DFT results

According to ωB97M-V//ωB97X-D3(BJ), gaseous ZrF3Cl (name: chlorotrifluorozirconium) has a vertical IP of 12.55 eV. According to DFT-PBEsol, polar orthorhombic Hf0.25Zr0.75O2 (space group 29) with cation-site Ca at 3.12% and compensating O vacancies on 1.56% of the O sublattice (zero stress, single Zr24Hf7CaO63 SQS, single domain, axis 1 ∥ long axis, axis 3 ∥ P (fluorite reference)) (remark: not checked against measurements) has a piezo coefficient d33 of -2.1 pm/V, a piezo coefficient d31 of -1.6 pm/V, a piezo coefficient d32 of -3.2 pm/V, a piezo coefficient d15 of -2.6 pm/V, a piezo coefficient d24 of 8.9 pm/V and a d33,f (clamped film, along c) of -3.70 pm/V. According to r2SCAN-D4//ωB97X-D3(BJ), the gas-phase dissociative ionization e⁻ + Hacnac → CH3C(O)CHC(CH3)NH + CH3⁺ + 2 e⁻ (parent molecule: 4-methylamino-3-penten-2-one) has a minimum energy thermochemically required for the reaction at 0 K of 13.29 eV. According to r2SCAN on r2SCAN+rVV10 geometries, the reaction Si-C + HCl → Si-Cl + H-C of one molecule with one Si-C bond in organosilicate glass (SiCOH) with CH2 as a quarter of its bridges (modelled as Si32C16O48H32) (at one 1.86 Å bond picked as typical, with the attacked Si bonded to 2 O and 2 C, and the leaving C to 2 H and 2 Si at angles of 107°, 110° and 115° to the bond) (remark: barely checked against measurements; the glass is a bond-switching model; probably about 0.2 eV too low, to judge by coupled cluster on molecules) has an energy of the transition state with respect to the separated reactants (free molecule and glass) of 2.06 eV and a barrier height from the molecule's lowest-energy configuration adjacent to the bond of 1.75 eV. At the r2SCAN on r2SCAN+rVV10 geometries level, one NH3 molecule in borophosphosilicate glass with three B and two P to 14 Si (modelled as Si28B6P4O75) (at one cell's lowest site, centred 2.27 Å from the nearest atom of the undisturbed glass, closest contact N to B 1.67 Å) (remark: not checked against measurements; the glass is a bond-switching model) shows an incorporation energy relative to the isolated gas species (negative if bound) of -0.74 eV. According to DLPNO-CCSD(T)/CBS//B3LYP-D4 plus ωB97M-V/SMD solvation, the solution-phase reaction HOCl + Ge(OH)2(GeH3)2 → HCl + Ge(OH)2(GeH3)(OGeH3) (solvent: water) (in pure water, 1 M undissociated molecules, continuum solvation only) (remark: checked against only a few measurements) has a Gibbs free energy of reaction at 25 °C of -295.2 kJ mol⁻¹. According to PBEsol at r2SCAN's lattice, the Ta_{Hf}–H_{i} complex in hafnium zirconate [Pc, No. 7] (polar orthorhombic phase, Hf and Zr in alternate (001) planes, charge 0, C1 symmetry, local vibrational mode: the 2nd highest of 3) has a vibrational frequency in the harmonic approximation of 1235 cm^-1. According to RPBE on rescaled r2SCAN geometries, a freestanding [110]-oriented nanowire, 0.48 nm in diameter, of copper [Fm-3m, No. 225] (4 atoms per period) has a Fermi-level DOS per atom of 0.292 states/(eV atom).